DFT results

| crystal | symmetry | functional | energy of mixing from SiN2 and GeN2 in the Pa-3 structure [meV/atom] |
|---|---|---|---|
| Si5Ge3N16 | P-1, #2 | DFT (PBEsol) | 13.73 |